DFT results

monoclinic hafnium oxide, In–Ta complex (In(Hf)–Ta(Hf)) / HSE06 (remark: shallow levels aren't counted) / maximum stable defect charge q 1 e / minimum stable defect charge q -2 e
diamond cubic silicon (Fd-3m), Pt–Li complex (Pt(Si)–Li(i)) / HSE06 (remark: shallow levels aren't counted) / maximum stable defect charge q 1 e / minimum stable defect charge q -1 e
monoclinic ZrO2 (P21/c), Ge on Zr's site next to a vacancy of O / HSE06 (remark: shallow levels aren't counted) / maximum stable defect charge q 2 e / minimum stable defect charge q -2 e
β-silicon carbide, N–H complex (N(C)–H(i)) / HSE06 (remark: shallow levels aren't counted) / maximum stable defect charge q 2 e / minimum stable defect charge q 0 e